alpha-Si$_3$N$_4$, point defect Ca$_{Si}$, at the 6c position, 4 × N at ⟨d⟩ = 1.74 Å / HSE06 hybrid DFT (remark: this charge state isn't settled) / d$_{NN}$(Ca–N) at q = 0: 2.30 Å / Ca dopant offset from the lattice site at q = 0: 2.14 Å